Simulation summary

DFT-r2SCAN predicts that a (11-20) slab of KYS2 (space group R-3m, No. 166) (4.1 Å thick film) (remark: doubtful: it includes the strain energy of another functional's geometry) has a surface energy σ of 0.6 J m⁻².
MACE-MPA-0+D3(BJ) (machine-learned potential) gives a (100) slab of ordered GaP0.5Sb0.5 (space group Pmn2_1, No. 31) (8.3 Å thick film) a surface energy σ of 0.6 J m⁻².
DFT-PBEsol gives a (110) slab of L10 NiFe (space group P4/mmm, No. 123) (10.5 Å thick film) a surface energy σ of 2.8 J m⁻².
DFT-PBE gives a (11-20) slab of ordered Ga0.5Al0.5Sb (space group R3m, No. 160) (4.4 Å thick film) a surface energy σ of 0.4 J m⁻².
DFT-PBEsol gives the (110) surface of half-Heusler ScAuSn (space group F-43m) (9.1 Å film) a surface energy σ of 1.5 J m⁻².
PBE+D3(BJ) gives the (11-20) surface of CsRbH2 (space group R-3m) (11.0 Å film) a surface energy σ of 0.3 J m⁻².
DFT-PBEsol predicts that a (100) slab of InGaAlSb3 (space group Imm2, No. 44) (6.6 Å thick film) has a surface energy σ of 0.6 J m⁻².
PET-OMat-S (machine-learned potential) predicts that a (001) slab of CoCu2 (space group I4/mmm, No. 139) (16.5 Å thick film) has a surface energy σ of 1.6 J m⁻².